Benchmark for TlMo6O17 (P-3m1)

Band gap: measured: 0 eV (metallic, no gap) | calculated: r2SCAN+U 0.00 eV; HSE06 hybrid DFT 0.00 eV; r2SCAN meta-GGA 0.00 eV